{"formula": "TlYMnSe3", "sg": "Cmcm", "xc": "r²SCAN+rVV10", "hole eff. mass (b direction) [m_0]": 0.77, "hole mass along the a-axis [m_0]": 0.83, "hole effective mass along c [m_0]": 1.9}
{"formula": "Ta2NbW3Mo6", "sg": "Immm", "xc": "DFT (r2SCAN)", "number of 5d electrons per tantalum atom in filled states": 3.9, "occupied Ta 5d band centre relative to E_F [eV]": -2.47, "number of 4d electrons per niobium atom in filled states": 4.2, "occupied Nb 4d band centre relative to E_F [eV]": -2.45, "number of 5d electrons per tungsten atom in filled states": 4.8, "occupied W 5d band centre relative to E_F [eV]": -2.67}
{"formula": "Mo6Cr7", "sg": "R-3m", "xc": "DFT (r2SCAN)", "unscreened plasma energy of the conduction electrons [eV]": 3.18, "minimum Drude plasma frequency over polarization directions [eV]": 3.03, "ħω of the lowest plasmon [eV]": 10.81, "solar absorptance at zero transmittance [%]": 35, "light transmittance τ_v of a 10 nm layer [%]": 12, "width of the photon-energy range with hyperbolic dispersion [eV]": 0.00}
{"formula": "Ag2InGaTe4", "sg": "I-42m", "xc": "r²SCAN+rVV10", "first-order pressure coefficient of the electronic gap [meV/GPa]": 53.5, "theoretical volumetric deformation potential of the energy gap [eV]": -2.53, "theoretical a_V (lowest direct gap) [eV]": -2.53, "incompressibility K [GPa]": 47.3}